Calculations on an isolated Cr adatom at a close-packed step edge of Cu(100) with RPBE (remark: the same calculation in r2SCAN+rVV10 missed its lab check on metal adatoms) yield an adsorption energy at the step's foot, from the free atom (negative if bound) of -2.407 eV.

Calculations on a single Zr adatom at a square-microfacet (A-type) step on the Re(0001) surface with r²SCAN+rVV10 (remark: this method missed its lab check on metal adatoms) yield an adsorption energy at the step's foot, from the free atom (negative if bound) of -7.439 eV.

Calculations on a single Sn adatom at a square-microfacet (A-type) step on the Os(0001) surface with PBEsol (remark: the same calculation in r2SCAN+rVV10 missed its lab check on metal adatoms) yield an adsorption energy at the step's foot, from the free atom (negative if bound) of -5.984 eV.